crystal, symmetry, functional, remark, excess enthalpy over a mechanical mixture of P3m1 Al2NAs and P3m1 In2NAs [meV per atom]
Al3InN2As2, P3m1, PBE+D3(BJ), doubtful: it includes the strain energy of another functional's geometry, -12.76